{"formula": "C3ScTiW2", "sg": "Cm, #8", "xc": "r2SCAN", "unscreened plasma energy of free electrons [eV]": 4.14, "least unscreened plasma energy over polarisations [eV]": 3.14, "lowest plasmon [eV]": 22.81, "sunlight absorbed by an opaque piece [%]": 47, "daylight through a 10 nm film [%]": 24, "width of hyperbolic range [eV]": 0.00}
{"formula": "K2CrI4", "sg": "I4/mmm", "xc": "r2SCAN+U+rVV10", "width of hyperbolic range [eV]": 0.82, "mean interband ε2 from 800 to 2500 nm": 1.0}
{"formula": "Ba3Sr4Ca5", "sg": "P-1", "xc": "r2SCAN", "bulk modulus [GPa]": 11}
{"formula": "AlGaPd", "sg": "F-43m, #216", "xc": "r2SCAN", "electrons per atom (filled shells, Pd 4d)": 9.3, "band centre from the Fermi level (filled shells, Pd 4d) [eV]": -4.14, "electrons per atom (filled shells, Ga 4s)": 1.1, "band centre from the Fermi level (filled shells, Ga 4s) [eV]": -6.68, "electrons per atom (filled shells, Ga 4p)": 2.1, "band centre from the Fermi level (filled shells, Ga 4p) [eV]": -3.36}